compound; space group; functional; result
Ba2Pt4CuSn3; P-4m2; DFT-r2SCAN; "mean Bader charge (Ba) 1.32 e; mean Bader charge (Pt) -1.11 e; mean Bader charge (Cu) 0.13 e; mean Bader charge (Sn) 0.55 e"
RhIn8Bi2; Cm; DFT-r2SCAN; "mean Bader charge (Rh) -0.95 e; mean Bader charge (In) 0.19 e; mean Bader charge (Bi) -0.27 e"